Simulation summary

* Hf5Pd3 in P4/mmm: r2SCAN+SOC density of states within about 0.2 eV of the Fermi energy 0.713 states/eV per atom
* Hf2Mg3N6Ta in C2/m, (100)-oriented surface, t_film = 19.9 Å: r²SCAN density of states within about 0.2 eV of the Fermi energy 0.159 states/eV per atom
* Mg6RhBi2 in P-62m: HSE06 (remark: doubtful) density of states within about 0.2 eV of the Fermi energy 0.204 states/eV per atom
* Al6Co2Ni3Ru in P2/m, (100)-oriented surface, t_film = 12.1 Å: HSE06 density of states within about 0.2 eV of the Fermi energy 0.215 states/eV per atom, spin polarization P close to the Fermi level 10.13 %, highest spin magnetic moment among all atomic sites 1.712 μB
* BaFe2H6 in P6/mmm, (10-11) surface, 9.2 Å film: r2SCAN+rVV10 density of states within about 0.2 eV of the Fermi energy 0.131 states/eV per atom, spin polarization P close to the Fermi level -1.72 %, highest spin magnetic moment among all atomic sites 2.670 μB
* NbSiY in P4/nmm: HSE06 density of states within about 0.2 eV of the Fermi energy 0.909 states/eV per atom
* Al3Ga2Zn2 in C2/m, (100)-oriented surface, t_film = 17.1 Å: HSE03 density of states within about 0.2 eV of the Fermi energy 0.338 states/eV per atom
* Ga3NAsSb in Imm2, (010) surface, 9.8 Å film: r2SCAN+SOC density of states within about 0.2 eV of the Fermi energy 0.164 states/eV per atom
* Ag8Sc in I4/mmm: LDA density of states within about 0.2 eV of the Fermi energy 0.465 states/eV per atom
* Ag2Ba in P6/mmm: r2SCAN+SOC density of states within about 0.2 eV of the Fermi energy 0.384 states/eV per atom, mean Fermi speed 6.088 10⁵ m/s
* Co2Ni4Pd in R-3m, (11-20)-oriented surface, t_film = 6.3 Å: GGA-PBEsol density of states within about 0.2 eV of the Fermi energy 1.409 states/eV per atom, spin polarization P close to the Fermi level -77.62 %, highest spin magnetic moment among all atomic sites 1.981 μB
* Ge3LaPt in P2/m, (100)-oriented surface, t_film = 12.7 Å: OFR2 density of states within about 0.2 eV of the Fermi energy 0.418 states/eV per atom